According to HSE06@PBE, zinc silicon nitride in P3m1, #156 has a computed energy band gap of 2.23 eV.